Relaxed structures from a DFT study of Pd on Ir's site at the 1/2⟨110⟩ edge dislocation in Ir (Fm-3m)

They can include metastable forms and reference structures, such as a clean host or a free molecule. Learned potentials proposed many of the starting structures, and made any amorphous part.

The defect in the perfect supercell (Ir287Pd), relaxed in PBEsol with the first 48 atoms held:
288
Lattice="21.6691 0 0 10.8345 19.9043 0 0 0 9.383" pbc="T T T"
Ir 5.417 6.635 0
Ir 8.126 6.635 0
Ir 10.835 6.635 0
Ir 13.543 6.635 0
Ir 9.48 2.212 0.782
Ir 17.606 8.846 0.782
Ir 20.315 8.846 0.782
Ir 23.023 8.846 0.782
Ir 20.315 15.481 0.782
Ir 8.126 4.423 1.564
Ir 10.835 4.423 1.564
Ir 18.96 11.058 1.564
Ir 21.669 11.058 1.564
Ir 9.48 0 2.346
Ir 6.772 6.635 2.346
Ir 9.48 6.635 2.346
Ir 12.189 6.635 2.346
Ir 20.315 13.27 2.346
Ir 16.252 8.846 3.128
Ir 18.96 8.846 3.128
Ir 21.669 8.846 3.128
Ir 24.378 8.846 3.128
Ir 9.48 4.423 3.91
Ir 20.315 11.058 3.91
Ir 5.417 6.635 4.692
Ir 8.126 6.635 4.692
Ir 10.835 6.635 4.692
Ir 13.543 6.635 4.692
Ir 9.48 2.212 5.473
Ir 17.606 8.846 5.473
Ir 20.315 8.846 5.473
Ir 23.023 8.846 5.473
Ir 20.315 15.481 5.473
Ir 8.126 4.423 6.255
Ir 10.835 4.423 6.255
Ir 18.96 11.058 6.255
Ir 21.669 11.058 6.255
Ir 9.48 0 7.037
Ir 6.772 6.635 7.037
Ir 9.48 6.635 7.037
Ir 12.189 6.635 7.037
Ir 20.315 13.27 7.037
Ir 16.252 8.846 7.819
Ir 18.96 8.846 7.819
Ir 21.669 8.846 7.819
Ir 24.378 8.846 7.819
Ir 9.48 4.423 8.601
Ir 20.315 11.058 8.601
Ir 0.01 0.016 0.006
Ir 2.71 0 0.001
Ir 5.418 0.001 0.001
Ir 8.126 0 0
Ir 10.834 -0.001 0
Ir 13.542 0.001 0.001
Ir 16.25 0.001 0
Ir 18.951 0.015 0.005
Ir 16.252 6.634 0.001
Ir 18.96 6.635 0
Ir 21.669 6.635 0
Ir 24.378 6.635 0.001
Ir 8.126 13.268 0
Ir 10.834 13.268 0
Ir 13.543 13.27 0
Ir 16.252 13.269 0.001
Ir 18.961 13.269 0
Ir 21.669 13.269 0
Ir 24.378 13.27 0
Ir 27.086 13.27 0
Ir 1.353 2.209 0.781
Ir 4.064 2.212 0.782
Ir 6.771 2.212 0.782
Ir 12.189 2.212 0.782
Ir 14.896 2.212 0.782
Ir 17.607 2.209 0.781
Ir 20.315 2.213 0.782
Ir 6.772 8.847 0.782
Ir 9.48 8.846 0.782
Ir 12.189 8.847 0.783
Ir 14.898 8.846 0.782
Ir 25.732 8.846 0.782
Ir 9.48 15.466 0.793
Ir 12.183 15.485 0.778
Ir 14.897 15.481 0.782
Ir 17.606 15.481 0.782
Ir 23.023 15.481 0.782
Ir 25.732 15.481 0.782
Ir 28.447 15.486 0.778
Ir 2.707 4.42 1.563
Ir 5.417 4.424 1.564
Ir 13.543 4.424 1.564
Ir 16.254 4.42 1.562
Ir 18.961 4.425 1.565
Ir 21.669 4.425 1.565
Ir 8.126 11.057 1.564
Ir 10.835 11.057 1.564
Ir 13.543 11.058 1.563
Ir 16.252 11.058 1.564
Ir 24.378 11.058 1.564
Ir 27.086 11.058 1.563
Ir 10.845 17.692 1.578
Ir 13.543 17.693 1.568
Ir 16.253 17.693 1.565
Ir 18.96 17.693 1.564
Ir 21.669 17.693 1.564
Ir 24.377 17.693 1.565
Ir 27.087 17.694 1.569
Ir 29.785 17.692 1.58
Ir 1.356 0.001 2.346
Ir 4.064 0.001 2.346
Ir 6.772 0 2.346
Ir 12.188 0 2.345
Ir 14.897 0.001 2.346
Ir 17.604 0.002 2.346
Ir 4.064 6.636 2.346
Ir 14.897 6.636 2.346
Ir 17.606 6.634 2.346
Ir 20.315 6.635 2.345
Ir 23.024 6.634 2.346
Ir 9.48 13.272 2.344
Ir 12.19 13.27 2.346
Ir 14.898 13.27 2.346
Ir 17.607 13.269 2.345
Ir 23.023 13.269 2.346
Ir 25.733 13.27 2.346
Ir 28.44 13.27 2.346
Ir 31.149 19.899 2.338
Ir 2.71 2.212 3.129
Ir 5.418 2.212 3.128
Ir 8.126 2.212 3.128
Ir 10.834 2.212 3.128
Ir 13.543 2.212 3.128
Ir 16.251 2.212 3.129
Ir 18.961 2.213 3.127
Ir 21.669 2.213 3.127
Ir 5.418 8.847 3.128
Ir 8.126 8.846 3.128
Ir 10.834 8.847 3.128
Ir 13.543 8.847 3.128
Ir 10.835 15.48 3.129
Ir 13.544 15.48 3.126
Ir 16.252 15.48 3.127
Ir 18.961 15.481 3.128
Ir 21.669 15.481 3.128
Ir 24.377 15.481 3.127
Ir 27.085 15.48 3.127
Ir 29.795 15.48 3.13
Ir 4.063 4.423 3.909
Ir 6.771 4.423 3.91
Ir 12.189 4.423 3.909
Ir 14.897 4.423 3.909
Ir 17.606 4.424 3.91
Ir 20.315 4.42 3.912
Ir 23.024 4.424 3.91
Ir 6.771 11.057 3.909
Ir 9.48 11.062 3.907
Ir 12.189 11.057 3.909
Ir 14.898 11.058 3.91
Ir 17.606 11.058 3.91
Ir 23.024 11.058 3.909
Ir 25.732 11.058 3.91
Ir 12.186 17.693 3.911
Ir 14.9 17.693 3.91
Ir 17.605 17.693 3.909
Ir 20.315 17.693 3.91
Ir 23.024 17.693 3.91
Ir 25.73 17.693 3.909
Ir 28.444 17.693 3.909
Ir 31.149 17.693 3.91
Ir 0 0.002 4.69
Ir 2.71 0.001 4.693
Ir 5.418 0 4.692
Ir 8.126 0 4.692
Ir 10.834 0 4.691
Ir 13.543 0.001 4.692
Ir 16.25 0.001 4.693
Ir 18.961 0.001 4.69
Ir 16.252 6.634 4.691
Ir 18.961 6.634 4.691
Ir 21.669 6.635 4.691
Ir 24.377 6.634 4.691
Ir 8.126 13.268 4.692
Ir 10.834 13.268 4.692
Ir 13.544 13.269 4.69
Ir 16.252 13.269 4.692
Ir 18.961 13.269 4.691
Ir 21.669 13.269 4.691
Ir 24.378 13.27 4.691
Ir 27.085 13.269 4.69
Ir 1.355 2.211 5.473
Ir 4.062 2.211 5.473
Ir 6.772 2.212 5.474
Ir 12.188 2.212 5.474
Ir 14.898 2.212 5.473
Ir 17.605 2.212 5.473
Ir 20.315 2.209 5.475
Ir 6.771 8.847 5.474
Ir 9.48 8.846 5.474
Ir 12.189 8.847 5.474
Ir 14.898 8.845 5.473
Ir 25.731 8.845 5.473
Ir 9.48 15.486 5.481
Ir 12.191 15.479 5.474
Ir 14.899 15.48 5.474
Ir 17.607 15.481 5.474
Ir 23.023 15.481 5.473
Ir 25.731 15.481 5.473
Ir 28.439 15.48 5.474
Ir 10.844 17.693 6.24
Ir 29.785 17.693 6.241
Ir 2.709 4.423 6.256
Ir 5.417 4.423 6.255
Ir 13.543 4.423 6.255
Ir 16.252 4.423 6.256
Ir 18.96 4.424 6.255
Ir 21.669 4.424 6.255
Ir 8.126 11.056 6.254
Ir 10.834 11.056 6.255
Ir 13.541 11.062 6.257
Ir 16.252 11.057 6.255
Ir 24.378 11.057 6.255
Ir 27.088 11.062 6.257
Ir 13.543 17.692 6.25
Ir 16.253 17.693 6.254
Ir 18.961 17.692 6.255
Ir 21.669 17.693 6.255
Ir 24.376 17.693 6.255
Ir 27.087 17.692 6.252
Ir 4.063 0 7.038
Ir 6.772 0 7.037
Ir 12.188 0 7.037
Ir 14.897 0 7.037
Ir 20.315 0.015 7.026
Ir 4.063 6.635 7.037
Ir 14.897 6.635 7.038
Ir 17.606 6.634 7.037
Ir 20.315 6.635 7.037
Ir 23.023 6.634 7.037
Ir 9.48 13.268 7.037
Ir 12.188 13.272 7.038
Ir 14.899 13.269 7.037
Ir 17.606 13.27 7.037
Ir 23.024 13.269 7.037
Ir 25.731 13.269 7.037
Ir 28.442 13.272 7.038
Ir 12.182 19.899 7.042
Ir 28.446 19.9 7.041
Ir 2.709 2.211 7.819
Ir 5.417 2.211 7.819
Ir 8.126 2.212 7.819
Ir 10.834 2.212 7.819
Ir 13.543 2.212 7.819
Ir 16.252 2.212 7.819
Ir 18.961 2.213 7.819
Ir 21.669 2.213 7.819
Ir 5.417 8.847 7.819
Ir 8.126 8.846 7.819
Ir 10.835 8.846 7.819
Ir 13.543 8.847 7.819
Ir 10.844 15.466 7.814
Ir 13.545 15.48 7.819
Ir 16.253 15.48 7.819
Ir 18.961 15.482 7.82
Ir 21.669 15.482 7.819
Ir 24.377 15.48 7.819
Ir 27.085 15.481 7.819
Ir 29.785 15.465 7.814
Ir 4.063 4.423 8.601
Ir 6.771 4.423 8.601
Ir 12.189 4.423 8.601
Ir 14.897 4.423 8.601
Ir 17.606 4.424 8.601
Ir 20.315 4.423 8.601
Ir 23.024 4.425 8.601
Ir 6.771 11.056 8.601
Ir 9.48 11.057 8.601
Ir 12.189 11.057 8.601
Ir 14.898 11.058 8.601
Ir 17.606 11.058 8.601
Ir 23.024 11.058 8.601
Ir 25.732 11.058 8.601
Ir 12.209 17.692 8.601
Ir 14.897 17.693 8.601
Ir 17.602 17.693 8.601
Ir 20.315 17.693 8.601
Ir 23.028 17.693 8.601
Ir 25.733 17.693 8.601
Ir 28.421 17.693 8.601
Pd 31.149 17.693 8.601
